W2B (I4/mcm)
functional: TPSS
density of states within about 0.2 eV of the Fermi level: 0.580 states/eV per atom

WNi4 (I4/m), -1.2% uniaxial strain along [110]
functional: DFT-LDA
density of states within about 0.2 eV of the Fermi level: 0.930 states/eV per atom

PbZnTe2 (R-3m), at 1.5 GPa
functional: SCAN
density of states within about 0.2 eV of the Fermi level: 0.172 states/eV per atom
mean Fermi velocity: 5.957 10⁵ m/s

Nb3MoAs6 (Cm), at p = 6 GPa
functional: r2SCAN meta-GGA
density of states within about 0.2 eV of the Fermi level: 0.328 states/eV per atom

MnRu2Zn (Fm-3m)
functional: SCAN
remark: not the ground state; doubtful
density of states within about 0.2 eV of the Fermi level: 0.833 states/eV per atom
mean Fermi velocity: 3.409 10⁵ m/s
spin polarisation near the Fermi level: 23.72 %
largest spin moment on one atom: 3.165 μB

Cd2WNbN4 (P-6m2), at 10 GPa
functional: r2SCAN meta-GGA
density of states within about 0.2 eV of the Fermi level: 0.344 states/eV per atom

Ag3InSe2 (R32), lattice parameters set to Ag3AuSe2 values
functional: DFT (PBEsol)
density of states within about 0.2 eV of the Fermi level: 0.604 states/eV per atom

Sc5CoGa4 (P4/mmm), (001) plane strained biaxially by -1%
functional: DFT-LDA
density of states within about 0.2 eV of the Fermi level: 0.505 states/eV per atom
spin polarisation near the Fermi level: -1.57 %
largest spin moment on one atom: 0.531 μB

UCr2 (Imma)
functional: DFT-LDA
density of states within about 0.2 eV of the Fermi level: 1.558 states/eV per atom

PdNb2Se6 (C2/m)
functional: OFR2
density of states within about 0.2 eV of the Fermi level: 0.543 states/eV per atom

Ta2TiBi (Cmcm)
functional: DFT (PBEsol)
density of states within about 0.2 eV of the Fermi level: 0.821 states/eV per atom

GeSi7C2 (R3m), (11-20) plane strained biaxially by -1%
functional: GFN1-xTB (tight binding)
density of states within about 0.2 eV of the Fermi level: 0.073 states/eV per atom

Mg3HgAg2 (P4/mmm)
functional: SCAN
density of states within about 0.2 eV of the Fermi level: 0.275 states/eV per atom

CuO2 (I41/amd)
functional: rev-vdW-DF2
density of states within about 0.2 eV of the Fermi level: 1.021 states/eV per atom
energy relative to the Cmcm structure: 30.63 meV/atom

Ba3Ag3AuIn2 (Cm), (100) in-plane biaxial strain of +1%, no out-of-plane cell relaxation
functional: MVS
density of states within about 0.2 eV of the Fermi level: 0.645 states/eV per atom

YPd2Zn3 (P6/mmm)
functional: WC
density of states within about 0.2 eV of the Fermi level: 0.555 states/eV per atom